Relaxed structures from a DFT study of interstitial Co in Ta2O5 (C2/c)

They can include metastable forms and reference structures, such as a clean host or a free molecule. Learned potentials proposed many of the starting structures, and made any amorphous part.

A periodic cell (CoO50Ta20, charge +1, net moment 2 μB), relaxed in DD-RSH-CAM with forces of up to 0.14 eV/Å left:
71
Lattice="6.4114 -7.3006 0.0282 -7.7548 -2.4335 5.341 -5.068 -7.3006 -5.3974" pbc="T T T"
Ta -0.785 -13.412 -4.124
Ta -3.622 -10.942 -3.954
O -5.391 -6.745 -4.044
Ta -3.588 -6.199 -3.913
O -1.788 -14.932 -3.364
O -1.775 -10.06 -3.372
O 2.137 -11.88 -2.818
O -4.265 -9.463 -2.832
O -0.785 -12.413 -2.592
O -7.212 -9.995 -2.618
O -0.799 -7.535 -2.599
O -3.27 -11.832 -2.05
O 3.123 -9.384 -1.979
O -3.281 -6.962 -2.018
Ta -1.457 -10.95 -1.455
Ta -7.845 -8.533 -1.488
O -6.079 -7.856 -1.371
Ta -1.431 -6.052 -1.449
Ta -4.218 -13.406 -1.304
O -6.093 -12.784 -1.303
O 0.337 -10.297 -1.345
Ta -4.298 -8.512 -1.269
O 0.341 -5.401 -1.323
Ta 2.117 -10.911 -1.201
Ta 2.112 -6.058 -1.197
O -2.461 -14.272 -0.707
O -8.862 -11.837 -0.725
O -2.463 -9.389 -0.697
O 3.974 -6.961 -0.66
O -2.452 -4.53 -0.694
O -4.948 -5.134 -0.15
O -4.939 -14.879 -0.091
O -4.944 -9.989 -0.146
O 1.482 -7.564 -0.105
O 1.476 -2.707 -0.119
O -7.848 -14.319 0.105
O -1.561 -11.914 0.099
O -7.877 -9.486 0.073
O -1.46 -7.035 0.097
O -1.457 -2.181 0.117
O -10.358 -10.116 0.626
O -3.965 -7.638 0.643
O -3.947 -2.781 0.643
O -4.086 -12.531 0.695
O 2.469 -5.2 0.682
Co -6.155 -13.441 0.774
Ta -8.543 -10.944 1.207
Ta -2.086 -8.514 1.196
Ta -8.546 -6.095 1.22
Ta -2.099 -3.674 1.232
O -6.732 -11.629 1.343
O -0.335 -9.212 1.312
O -6.778 -6.75 1.298
Ta 1.436 -8.536 1.446
Ta -4.988 -6.113 1.385
O -0.329 -4.33 1.354
Ta -4.901 -10.831 1.466
O -3.128 -10.064 1.991
O -9.547 -7.639 1.979
O -3.139 -5.207 1.965
O -5.617 -4.633 2.529
O -5.652 -9.44 2.554
O 0.763 -7.076 2.551
O -2.141 -7.564 2.757
O -8.57 -5.121 2.757
O -4.639 -6.979 3.334
O -4.63 -2.117 3.33
Ta -2.826 -6.071 3.83
Ta -2.774 -10.947 3.949
O -0.995 -10.302 4.029
Ta -5.625 -3.671 4.071

A periodic cell (CoO50Ta20, charge -1, net moment 2 μB), relaxed in DD-RSH-CAM with forces of up to 0.11 eV/Å left:
71
Lattice="6.4114 -7.3006 0.0282 -7.7548 -2.4335 5.341 -5.068 -7.3006 -5.3974" pbc="T T T"
Ta -0.747 -13.324 -4.101
O -5.392 -6.757 -4.065
Ta -3.614 -6.122 -3.989
Ta -3.6 -10.971 -3.928
O -1.712 -14.929 -3.353
O -1.787 -10.064 -3.359
O -4.319 -9.481 -2.855
O 2.205 -11.957 -2.808
O -0.761 -12.397 -2.568
O -7.182 -10.009 -2.632
O -0.795 -7.604 -2.623
O -3.27 -11.799 -1.987
O 3.151 -9.434 -2
O -3.289 -7.001 -2.048
O 0.438 -10.281 -1.484
Ta -1.43 -6.147 -1.455
O -6.043 -12.752 -1.41
Ta -1.416 -10.857 -1.371
Ta -7.859 -8.55 -1.446
O -6.109 -7.831 -1.376
Ta -4.242 -13.358 -1.26
Ta 2.153 -10.962 -1.269
Ta -4.332 -8.496 -1.309
Ta 2.138 -6.094 -1.252
O 0.34 -5.466 -1.337
O -8.867 -11.872 -0.751
O -2.576 -9.373 -0.791
O -2.458 -14.332 -0.66
O 3.967 -6.983 -0.666
O -2.415 -4.608 -0.68
O -4.933 -14.867 -0.145
O -4.962 -9.997 -0.133
O 1.5 -7.574 -0.116
O -4.94 -5.132 -0.137
O 1.501 -2.734 -0.11
O -7.868 -14.351 0.055
O -1.426 -12.121 0.069
O -7.84 -9.512 0.089
O -1.419 -7.174 0.05
O -1.463 -2.215 0.082
O -10.351 -10.092 0.592
O -3.985 -7.652 0.613
O -3.914 -2.791 0.642
O -3.934 -12.516 0.67
O 2.468 -5.213 0.696
Co -0.617 -10.706 0.98
Ta -2.063 -8.709 1.106
Ta -8.514 -11.027 1.173
Ta -8.513 -6.185 1.243
Ta -2.091 -3.685 1.225
O -6.738 -11.659 1.289
O -0.31 -4.341 1.339
Ta -4.957 -10.974 1.404
O -6.718 -6.808 1.357
Ta -4.93 -6.153 1.385
Ta 1.612 -8.48 1.458
O -0.173 -9.03 1.604
O -3.219 -10.091 2.035
O -9.515 -7.706 1.966
O -3.13 -5.224 1.984
O -5.686 -4.548 2.44
O -5.655 -9.518 2.568
O 0.936 -6.971 2.581
O -8.546 -5.145 2.749
O -2.149 -7.637 2.759
O -4.652 -6.973 3.312
O -4.568 -2.133 3.355
Ta -2.707 -6.21 3.814
Ta -2.779 -10.944 3.918
O -7.393 -3.05 4.02
Ta -5.582 -3.704 4.09

A periodic cell (CoO50Ta20, charge +2, net moment 1 μB), relaxed in DD-RSH-CAM with forces of up to 0.11 eV/Å left:
71
Lattice="6.4114 -7.3006 0.0282 -7.7548 -2.4335 5.341 -5.068 -7.3006 -5.3974" pbc="T T T"
Ta -0.796 -13.418 -4.114
Ta -3.615 -10.931 -3.97
O -5.404 -6.747 -4.041
Ta -3.592 -6.226 -3.91
O -1.795 -14.936 -3.363
O -1.777 -10.065 -3.374
O 2.091 -11.85 -2.857
O -4.258 -9.467 -2.826
O -0.804 -12.409 -2.594
O -7.217 -10.003 -2.618
O -0.809 -7.543 -2.606
O -3.291 -11.844 -2.047
O 3.13 -9.386 -1.979
O -3.3 -6.946 -2.031
Ta -7.848 -8.551 -1.49
Ta -1.423 -6.053 -1.457
Ta -1.435 -10.935 -1.442
O -6.085 -7.865 -1.375
Ta -4.185 -13.399 -1.343
O 0.344 -10.294 -1.322
Ta -4.303 -8.518 -1.264
O 0.342 -5.395 -1.326
O -6.081 -12.822 -1.221
Ta 2.132 -10.927 -1.223
Ta 2.112 -6.067 -1.196
O -2.505 -14.285 -0.702
O -8.86 -11.84 -0.727
O -2.46 -9.399 -0.694
O 3.966 -6.956 -0.651
O -2.456 -4.529 -0.697
O -4.935 -5.14 -0.167
O -4.968 -14.846 -0.05
O -4.952 -9.986 -0.143
O 1.477 -7.562 -0.104
O 1.476 -2.702 -0.13
O -7.87 -14.316 0.096
O -1.54 -11.925 0.087
O -7.88 -9.499 0.072
O -1.465 -7.034 0.087
O -1.46 -2.176 0.124
O -10.364 -10.1 0.617
O -3.961 -7.637 0.645
O -3.959 -2.781 0.638
Co -6.078 -13.42 0.746
O -4.045 -12.511 0.698
O 2.465 -5.197 0.682
Ta -8.524 -10.966 1.208
Ta -2.091 -8.498 1.203
Ta -8.558 -6.09 1.231
Ta -2.095 -3.676 1.226
O -0.333 -9.201 1.316
O -6.777 -6.744 1.291
O -6.722 -11.666 1.353
Ta 1.447 -8.564 1.425
Ta -4.993 -6.109 1.373
O -0.328 -4.323 1.359
Ta -4.891 -10.829 1.468
O -3.129 -10.051 2
O -9.56 -7.639 1.984
O -3.123 -5.206 1.993
O 0.765 -7.061 2.546
O -5.613 -4.63 2.518
O -5.656 -9.444 2.557
O -2.125 -7.55 2.762
O -8.564 -5.111 2.758
O -4.62 -6.975 3.338
O -4.635 -2.111 3.324
Ta -2.852 -6.09 3.851
Ta -2.779 -10.941 3.955
O -0.995 -10.297 4.028
Ta -5.629 -3.665 4.056

A periodic cell (CoO50Ta20, charge +2, net moment 3 μB), relaxed in DD-RSH-CAM with forces of up to 0.15 eV/Å left:
71
Lattice="6.4114 -7.3006 0.0282 -7.7548 -2.4335 5.341 -5.068 -7.3006 -5.3974" pbc="T T T"
Ta -0.795 -13.428 -4.119
Ta -3.611 -10.931 -3.969
O -5.401 -6.744 -4.041
Ta -3.583 -6.226 -3.919
O -1.795 -14.936 -3.363
O -1.768 -10.065 -3.376
O 2.12 -11.891 -2.808
O -4.252 -9.464 -2.834
O -0.796 -12.407 -2.604
O -7.21 -9.999 -2.611
O -0.806 -7.538 -2.601
O -3.29 -11.848 -2.048
O 3.127 -9.386 -1.977
O -3.288 -6.955 -2.031
Ta -7.848 -8.541 -1.49
Ta -1.423 -6.049 -1.456
Ta -1.436 -10.937 -1.446
O -6.082 -7.859 -1.378
Ta -4.206 -13.395 -1.34
O -6.089 -12.815 -1.254
O 0.347 -10.301 -1.332
Ta -4.301 -8.513 -1.272
O 0.342 -5.394 -1.324
Ta 2.139 -10.924 -1.207
Ta 2.11 -6.065 -1.194
O -2.511 -14.28 -0.703
O -8.854 -11.841 -0.729
O -2.455 -9.398 -0.699
O 3.972 -6.956 -0.653
O -2.45 -4.526 -0.686
O -4.943 -9.987 -0.153
O -4.937 -5.136 -0.152
O -4.972 -14.853 -0.053
O 1.483 -7.565 -0.105
O 1.481 -2.706 -0.132
O -7.853 -14.319 0.088
O -1.557 -11.923 0.086
O -7.89 -9.48 0.074
O -1.459 -7.033 0.091
O -1.455 -2.175 0.125
O -10.362 -10.106 0.612
O -3.959 -7.639 0.64
O -4.08 -12.527 0.704
O 2.476 -5.197 0.678
O -3.951 -2.779 0.651
Co -6.198 -13.44 0.823
Ta -8.529 -10.948 1.207
Ta -2.083 -8.498 1.194
Ta -8.567 -6.09 1.224
Ta -2.087 -3.673 1.234
O -6.722 -11.607 1.341
O -0.33 -9.209 1.312
O -6.787 -6.748 1.286
Ta 1.443 -8.562 1.429
Ta -5.005 -6.121 1.373
O -0.322 -4.323 1.363
Ta -4.879 -10.817 1.463
O -3.122 -10.055 1.995
O -9.558 -7.644 1.982
O -3.12 -5.207 1.992
O 0.763 -7.065 2.549
O -5.613 -4.635 2.516
O -5.644 -9.434 2.556
O -2.131 -7.56 2.76
O -8.571 -5.114 2.754
O -4.62 -6.975 3.334
O -4.632 -2.113 3.323
Ta -2.846 -6.083 3.827
Ta -2.773 -10.943 3.955
O -0.992 -10.302 4.026
Ta -5.626 -3.669 4.051

A periodic cell (CoO50Ta20, charge +5, net moment 6 μB), relaxed in HSE06 with forces of up to 0.25 eV/Å left:
71
Lattice="6.4114 -7.3006 0.0282 -7.7548 -2.4335 5.341 -5.068 -7.3006 -5.3974" pbc="T T T"
O -5.385 -6.724 -4.122
Ta -0.852 -13.488 -4.049
Ta -3.602 -10.864 -3.983
Ta -3.573 -6.398 -3.741
O -1.752 -10.078 -3.363
O -1.802 -14.97 -3.338
O 2.051 -11.827 -2.936
O -4.251 -9.392 -2.885
O -0.792 -12.431 -2.56
O -7.199 -10.033 -2.584
O -0.814 -7.538 -2.561
O -3.286 -11.794 -2.083
O 3.116 -9.368 -1.988
O -3.337 -6.952 -1.946
Ta -7.856 -8.585 -1.47
Ta -4.167 -13.319 -1.43
Ta -1.414 -10.914 -1.423
O -6.102 -7.848 -1.367
Ta -1.368 -6.017 -1.424
O 0.362 -10.263 -1.305
O 0.37 -5.33 -1.295
O -6.084 -12.86 -1.16
Ta 2.144 -10.906 -1.173
Ta -4.358 -8.607 -1.205
Ta 2.137 -6.048 -1.165
O -2.608 -14.31 -0.7
O -8.823 -11.876 -0.713
O -2.463 -9.391 -0.684
O 4.007 -6.898 -0.66
O -2.439 -4.493 -0.71
O -4.992 -10.085 -0.178
O -4.961 -5.17 -0.221
O 1.471 -2.724 -0.199
O -4.989 -14.903 -0.078
O 1.499 -7.546 -0.108
O -1.617 -11.941 0.095
O -7.876 -9.499 0.119
O -1.443 -6.989 0.14
O -1.411 -2.098 0.146
O -7.727 -14.235 0.205
O -10.369 -10.151 0.624
O -3.95 -2.784 0.621
O -4.168 -12.594 0.681
O -3.983 -7.67 0.663
O 2.569 -5.159 0.677
Co -6.051 -13.437 0.803
Ta -8.51 -10.96 1.239
Ta -2.084 -8.466 1.196
Ta -8.613 -6.098 1.227
Ta -2.014 -3.593 1.182
O -0.35 -9.256 1.285
O -6.843 -6.81 1.253
Ta -5.088 -6.152 1.317
O -6.711 -11.716 1.368
Ta 1.399 -8.584 1.422
O -0.292 -4.338 1.374
Ta -4.903 -10.779 1.543
O -3.066 -5.198 1.932
O -3.128 -10.064 1.996
O -9.639 -7.676 1.975
O -5.697 -9.385 2.527
O 0.734 -7.045 2.496
O -5.592 -4.641 2.46
O -2.102 -7.604 2.836
O -8.585 -5.128 2.77
O -4.59 -6.945 3.322
O -4.635 -2.115 3.311
Ta -2.868 -5.99 3.634
Ta -2.729 -10.891 3.925
O -0.961 -10.252 3.988
Ta -5.617 -3.688 4.019

A periodic cell (CoO50Ta20, charge +4, net moment 5 μB), relaxed in HSE06 with forces of up to 0.21 eV/Å left:
71
Lattice="6.4114 -7.3006 0.0282 -7.7548 -2.4335 5.341 -5.068 -7.3006 -5.3974" pbc="T T T"
Ta -0.811 -13.389 -4.129
O -5.372 -6.731 -4.118
Ta -3.603 -10.854 -4.022
Ta -3.571 -6.372 -3.766
O -1.78 -14.91 -3.389
O -1.76 -10.047 -3.397
O 2.058 -11.811 -2.95
O -4.255 -9.385 -2.899
O -0.783 -12.403 -2.587
O -7.191 -9.993 -2.62
O -0.809 -7.519 -2.615
O -3.276 -11.769 -2.109
O 3.121 -9.366 -2.013
O -3.321 -6.937 -1.972
Ta -4.154 -13.29 -1.45
Ta -1.404 -10.895 -1.461
Ta -7.837 -8.534 -1.52
Ta -1.368 -6.018 -1.457
O -6.083 -7.818 -1.38
O 0.371 -10.249 -1.327
O 0.367 -5.32 -1.334
O -6.059 -12.825 -1.186
Ta 2.156 -10.897 -1.208
Ta -4.343 -8.589 -1.229
Ta 2.122 -6.063 -1.197
O -8.852 -11.807 -0.762
O -2.578 -14.274 -0.726
O -2.454 -9.374 -0.716
O 3.989 -6.917 -0.693
O -2.443 -4.503 -0.73
O -4.984 -10.067 -0.202
O 1.477 -7.552 -0.151
O -4.943 -5.156 -0.236
O 1.462 -2.694 -0.222
O -4.98 -14.885 -0.102
O -7.774 -14.23 0.128
O -1.603 -11.918 0.063
O -7.874 -9.464 0.069
O -1.427 -6.994 0.1
O -1.427 -2.152 0.113
O -10.373 -10.119 0.597
O -3.964 -7.655 0.639
O 2.515 -5.16 0.647
O -3.948 -2.774 0.605
O -4.152 -12.579 0.65
Co -6.062 -13.437 0.756
Ta -8.501 -10.945 1.18
Ta -2.067 -8.469 1.176
Ta -8.561 -6.093 1.2
Ta -2.053 -3.66 1.208
O -6.712 -11.702 1.335
O -0.323 -9.231 1.279
O -6.792 -6.769 1.255
Ta -5.011 -6.109 1.321
Ta 1.435 -8.558 1.405
O -0.296 -4.33 1.366
Ta -4.878 -10.786 1.506
O -9.619 -7.652 1.945
O -3.119 -10.056 1.962
O -3.095 -5.201 1.963
O -5.611 -4.605 2.439
O -5.694 -9.399 2.497
O 0.748 -7.021 2.479
O -8.576 -5.11 2.733
O -2.096 -7.564 2.777
O -4.604 -6.95 3.322
O -4.627 -2.076 3.283
Ta -2.882 -6.08 3.789
Ta -2.73 -10.91 3.938
O -0.97 -10.234 3.989
Ta -5.609 -3.654 3.992

A periodic cell (CoO50Ta20, charge +3, net moment 4 μB), relaxed in HSE06 with forces of up to 0.16 eV/Å left:
71
Lattice="6.4114 -7.3006 0.0282 -7.7548 -2.4335 5.341 -5.068 -7.3006 -5.3974" pbc="T T T"
Ta -0.798 -13.417 -4.12
O -5.398 -6.767 -4.061
Ta -3.611 -10.907 -4.006
Ta -3.588 -6.248 -3.911
O -1.786 -14.93 -3.381
O -1.765 -10.055 -3.399
O 2.064 -11.826 -2.905
O -4.26 -9.429 -2.882
O -0.789 -12.406 -2.59
O -7.189 -10 -2.617
O -0.789 -7.54 -2.613
O -3.289 -11.814 -2.078
O 3.133 -9.356 -1.99
O -3.298 -6.915 -2.043
Ta -1.419 -10.909 -1.461
Ta -7.833 -8.537 -1.504
Ta -1.404 -6.018 -1.481
Ta -4.173 -13.363 -1.393
O -6.079 -7.815 -1.391
O -6.081 -12.793 -1.266
O 0.355 -10.247 -1.335
Ta -4.306 -8.51 -1.29
O 0.353 -5.341 -1.347
Ta 2.147 -10.896 -1.245
Ta 2.11 -6.063 -1.211
O -8.854 -11.826 -0.759
O -2.524 -14.276 -0.719
O -2.453 -9.368 -0.727
O 3.992 -6.918 -0.681
O -2.448 -4.502 -0.726
O -4.963 -9.992 -0.194
O -4.947 -5.14 -0.219
O 1.469 -2.697 -0.184
O -5.03 -14.796 -0.055
O 1.481 -7.558 -0.137
O -7.785 -14.254 0.129
O -1.574 -11.905 0.079
O -7.846 -9.485 0.073
O -1.432 -6.997 0.085
O -1.427 -2.149 0.126
O -10.351 -10.092 0.592
O -3.952 -7.633 0.625
O -3.944 -2.78 0.623
Co -6.126 -13.405 0.708
O -4.123 -12.523 0.682
O 2.501 -5.177 0.656
Ta -8.523 -10.946 1.186
Ta -2.06 -8.468 1.165
Ta -8.549 -6.086 1.21
Ta -2.07 -3.659 1.208
O -6.699 -11.721 1.306
O -0.323 -9.233 1.284
O -6.784 -6.77 1.262
Ta -5.003 -6.106 1.322
O -0.313 -4.345 1.342
Ta 1.446 -8.569 1.407
Ta -4.844 -10.777 1.452
O -3.11 -10.046 1.961
O -9.569 -7.637 1.957
O -3.111 -5.204 1.961
O -5.691 -9.428 2.516
O 0.751 -7.049 2.505
O -5.62 -4.613 2.457
O -8.559 -5.103 2.746
O -2.107 -7.568 2.767
O -4.61 -6.961 3.322
O -4.623 -2.091 3.303
Ta -2.868 -6.076 3.782
Ta -2.751 -10.917 3.947
O -0.978 -10.246 4.004
Ta -5.622 -3.66 4.008

A periodic cell (CoO50Ta20, charge +1, net moment 2 μB), relaxed in HSE06 with forces of up to 0.19 eV/Å left:
71
Lattice="6.4114 -7.3006 0.0282 -7.7548 -2.4335 5.341 -5.068 -7.3006 -5.3974" pbc="T T T"
Ta -0.791 -13.416 -4.114
O -5.408 -6.782 -4.052
Ta -3.622 -10.95 -3.97
Ta -3.622 -6.152 -3.937
O -1.791 -14.948 -3.376
O -1.786 -10.074 -3.372
O 2.1 -11.891 -2.812
O -4.282 -9.475 -2.833
O -0.784 -12.429 -2.57
O -7.194 -10.006 -2.6
O -0.799 -7.55 -2.567
O -3.277 -11.834 -2.033
O 3.124 -9.396 -1.982
O -3.292 -6.961 -2.029
Ta -7.848 -8.527 -1.474
O -6.071 -12.708 -1.371
Ta -1.443 -10.941 -1.436
O -6.076 -7.837 -1.369
Ta -1.441 -6.057 -1.438
Ta -4.226 -13.39 -1.318
O 0.337 -10.256 -1.331
Ta -4.297 -8.51 -1.274
O 0.333 -5.382 -1.332
Ta 2.113 -10.916 -1.214
Ta 2.112 -6.059 -1.225
O -2.453 -14.262 -0.709
O -8.868 -11.829 -0.728
O -2.461 -9.398 -0.692
O 3.963 -6.953 -0.662
O -2.46 -4.526 -0.69
O -4.933 -14.936 -0.183
O -4.959 -10.014 -0.155
O -4.956 -5.141 -0.158
O 1.465 -7.574 -0.125
O 1.46 -2.705 -0.133
O -7.855 -14.317 0.115
O -1.491 -11.91 0.118
O -7.886 -9.471 0.093
O -1.465 -7.033 0.117
O -1.456 -2.17 0.128
O -10.382 -10.101 0.637
Co -6.029 -13.402 0.673
O -3.99 -12.538 0.684
O -3.963 -7.649 0.657
O 2.464 -5.209 0.691
O -3.956 -2.789 0.657
Ta -8.562 -10.952 1.223
Ta -2.104 -8.521 1.231
Ta -8.531 -6.105 1.23
Ta -2.1 -3.674 1.24
O -0.34 -9.225 1.33
O -6.756 -6.792 1.308
O -0.33 -4.352 1.345
O -6.768 -11.617 1.359
Ta -4.936 -10.896 1.441
Ta 1.438 -8.543 1.429
Ta -4.982 -6.111 1.392
O -3.14 -10.071 1.993
O -9.56 -7.64 1.969
O -3.133 -5.214 1.993
O -5.645 -9.452 2.545
O 0.774 -7.046 2.53
O -5.634 -4.617 2.523
O -2.128 -7.569 2.799
O -8.545 -5.127 2.773
O -4.624 -6.963 3.348
O -4.63 -2.102 3.337
Ta -2.782 -10.938 3.944
Ta -2.812 -6.063 3.885
O -1.007 -10.264 4.023
Ta -5.639 -3.645 4.069
